DFT results

- (100) ScTiN surface [#62], 10.6 Å film: MS-PBEl (remark: doubtful: it includes the strain energy of another functional's geometry) specific surface energy 1.7 J m⁻²
- (110) IrCuO₄ surface [#109], 8.8 Å film: HISS (remark: doubtful: it includes the strain energy of another functional's geometry) specific surface energy 1.1 J m⁻²
- (010) Y₆BiSe₅ surface [#12], 12.3 Å film: HSE06 hybrid DFT (remark: doubtful: it includes the strain energy of another functional's geometry) specific surface energy 0.9 J m⁻²
- (101̄0) Y₃AsS₂ surface [#164], 6.8 Å film: DFT (PBEsol) specific surface energy 1.4 J m⁻²
- (101̄1) Cs₂Sb₂Al₂O₇ surface [#164], 8.7 Å film: r2SCAN meta-GGA specific surface energy 0.8 J m⁻²
- (010) Ca₂GaAl₂ surface [#12], 4.5 Å film: HSE03 (remark: doubtful: it includes the strain energy of another functional's geometry) specific surface energy 0.9 J m⁻²
- Ag2TeS3 [Cc], (010) surface, 17.0 Å film: vdW-DF2 (remark: doubtful: it includes the strain energy of another functional's geometry) specific surface energy 0.3 J m⁻²
- K2Ni3Se4 [Fddd], (010) surface, 7.8 Å film: HSE06 hybrid DFT (remark: doubtful: it includes the strain energy of another functional's geometry) specific surface energy 0.9 J m⁻²
- MgHf2Ir3 [P4/mmm], (101) surface, 9.0 Å film: MS0 (remark: doubtful: it includes the strain energy of another functional's geometry) specific surface energy 2.5 J m⁻²
- (101̄1) Ti₄Ir₂Co surface [#166], 10.9 Å film: r2SCAN meta-GGA (remark: doubtful) specific surface energy 2.3 J m⁻²
- sodium trifluorocuprate (NaCuF₃) [#62], (001) facet, 8.1 Å film: HSE12s (remark: doubtful: it includes the strain energy of another functional's geometry) specific surface energy 0.4 J m⁻²
- strontium lanthanum gallate (SrLaGaO₄) [#107], (100) facet, 5.8 Å film: SevenNet-l3i5 (machine-learned potential) specific surface energy 1.0 J m⁻²
- (010) FeTi₂Si₂ surface [#12], 5.6 Å film: r2SCAN meta-GGA (remark: doubtful: the cells may be in different spin or electronic states, so their differences needn't come from the stated change) specific surface energy 2.4 J m⁻²
- (100) BaMgAu₂Zn surface [#119], 6.5 Å film: PET-OMAD-S (machine-learned potential) specific surface energy 0.7 J m⁻²
- (112̄0) Zr₃C₂ surface [#166], 8.3 Å film: SevenNet-l3i5 (machine-learned potential) specific surface energy 2.2 J m⁻²
- (010) FePd₂Ni₆ surface [#12], 5.3 Å film: r2SCAN meta-GGA specific surface energy 2.3 J m⁻²